Computed values

1. 4H-SiC, Be_Si-Mg_Si associate, 4H polytype, charge 0, spin 1, on the hexagonal site of Si and the hexagonal site of Si, about C1 symmetry, nucleus: C with 3 Si at 1.85 to 1.87 Å and 1 Mg at 2.13 Å, with the most spin, mean of 2 alike: r²SCAN on HSE06 geometries (remark: may be spin-contaminated) local spin population from Voronoi analysis 0.435 electrons
2. HfO₂ (space group Pca2₁), W_Hf center, charge -1, spin 3/2, about C1 symmetry, nucleus: Hf with 7 O at 2.05 to 2.27 Å, 3.4 Å from the atom with the most spin: hybrid DFT (HSE06) (remark: the electron may be partly the host's own) local spin population from Voronoi analysis 0.010 electrons, l = 0 projected spin population in the atom's PAW sphere 0.001 electrons, d contribution to the site's PAW-sphere spin magnetisation 0.009 electrons